When CsBiN [C2/m] is calculated with r²SCAN, the N(E) within ~0.4 eV of EF is 0.614 states/eV per atom.